Calculated properties

aluminum nitride (AlN), Os-on-Al substitution, charge +2, spin 1/2, about Cs symmetry
functional: hybrid DFT (HSE06)
net spin on all the Al atoms: 0.06 electrons
net spin on all the N atoms: 0.28 electrons
net spin on all the Os atoms: 0.66 electrons